Simulation summary

LaCl$_3$(10$\bar{1}$0), reaction La(TMEDA)* + 3 Cl* → La vacancy + LaCl3(TMEDA)(g) (TMEDA = tetramethylethylenediamine) at a top La atom (originally bonded to 8 Cl), surface unit cell of 1.96 nm²; rev-vdW-DF2//r²SCAN+rVV10 (remark: not checked against measurements; a state may be metastable); E$_{des}$(etch product): 3.52 eV
bare W(110), AlCl3 adsorbed on a full inhibitor layer of aniline (bound by aniline → C6H6N* + ½ H2; 2.0 per nm²), less one molecule per cell,, 1.48 nm² cell, gas at 10 Pa; transition-state theory on optB88-vdW//r²SCAN+rVV10 (remark: not checked against measurements; with estimated vibrations); log10 of the equilibrium fractional coverage by the intact molecule at 250 °C, ignoring reactions: 0.0